thermal RuAl ALD with the precursor RuH2(PF3)4 pulsed before the co-reactant AlH3(N(CH3)3) on aluminum-terminated RuAl(100), doses: 10 Pa for 2 s then 100 Pa for 10 s, with 5 s purges; a mean-field microkinetic model on rev-vdW-DF2 (worse than guessing on published processes) (remark: this model missed its lab check; growth from the precursor alone may be false; some by-products' volatility is assumed; no growth of RuAl, with solid RuP2 favoured; that may be false, as this functional puts deposition too far uphill); net GPC (Al, 100 °C) 0.0054 atoms/nm²
thermal ALD of CuAl on Al/Cu-terminated η2-CuAl(001) (axes b < c < a) from [Cu(iPr-amd)]2, then Al(CH3CH(CH2)CH3)3, doses: 10 Pa for 2 s then 100 Pa for 10 s, with 5 s purges, iPr-amd: N,N'-diisopropylacetamidinate; a mean-field microkinetic model on rev-vdW-DF2 (worse than guessing on published processes) (remark: this model missed its lab check; growth from the precursor alone may be false; the precursor already loosens a ligand as it lands; the model has no sink for the precursor's carbon, so any that stays limits growth; the cycles deposit an excess of the co-reactant's metal, off the film's composition, with solid C favoured; the co-reactant alone keeps depositing its own metal); net GPC (Al, 300 °C) 22000 atoms/nm²; net GPC (Cu, 300 °C) 0.74 atoms/nm²
thermal ALD of NiAl on Al-terminated NiAl(100) from Ni(Me-amd)2, then AlH3(N(CH3)3), doses: 10 Pa for 2 s then 100 Pa for 10 s, with 5 s purges, Me-amd: N,N'-dimethylacetamidinate; a mean-field microkinetic model on optB88-vdW//rev-vdW-DF2 (worse than guessing on published processes) (remark: this model missed its lab check; growth from the precursor alone may be false; the precursor already loosens a ligand as it lands; the model has no sink for the precursor's carbon, so any that stays limits growth; saturation is unsure, as dense layers rebuild the surface; unlimited, CVD-like growth from an endless supply of gas, off the film's composition, with solid C favoured; the co-reactant alone keeps depositing its own metal); net GPC (Al, 200 °C) 130000 atoms/nm²; net GPC (Ni, 200 °C) 16 atoms/nm²
thermal ALD of ZrAl3 on Al-terminated D023-ZrAl3(110) from ZrCpCl3, then Al(CH3)3, doses: 10 Pa for 2 s then 100 Pa for 10 s, with 5 s purges; a mean-field microkinetic model on r²SCAN+rVV10//rev-vdW-DF2 (worse than guessing on published processes) (remark: this model missed its lab check; the model has no sink for the precursor's carbon, so any that stays limits growth; no growth of ZrAl3, with solid C favoured; that may be false, as this functional puts deposition too far uphill; the co-reactant alone keeps depositing its own metal); net GPC (Al, 300 °C) 0.79 atoms/nm²; net GPC (Zr, 300 °C) 0.00 atoms/nm²
Ni2Al3 thermal ALD with alternating Ni(CH2CHCH2)2 and Al(CH3)3 pulses, Ni(CH2CHCH2)2 first, on Al-terminated Ni2Al3(10-11), doses: 10 Pa for 2 s then 100 Pa for 10 s, with 5 s purges; a mean-field microkinetic model on RPBE//rev-vdW-DF2 (worse than guessing on published processes) (remark: this model missed its lab check; growth from the precursor alone may be false; the precursor already loosens a ligand as it lands; the model has no sink for the precursor's carbon, so any that stays limits growth; saturation is unsure, as dense layers rebuild the surface; no growth of Ni2Al3; that may be false, as this functional puts deposition too far uphill); net GPC (Al, 100 °C) 0.00 atoms/nm²; net GPC (Ni, 100 °C) 0.00 atoms/nm²
thermal atomic layer deposition of RhAl from Rh(CH2CHCH2)3 followed by Al(CH3)3 on the mixed Al/Rh-terminated RhAl(110) surface, doses: 10 Pa for 2 s then 100 Pa for 10 s, with 5 s purges; a mean-field microkinetic model on optB88-vdW//rev-vdW-DF2 (worse than guessing on published processes) (remark: this model missed its lab check; the model has no sink for the precursor's carbon, so any that stays limits growth; no growth of RhAl, with solid C favoured; that may be false, as this functional puts deposition too far uphill); net GPC (Al, 400 °C) 0.017 atoms/nm²; net GPC (Rh, 400 °C) 0.00 atoms/nm²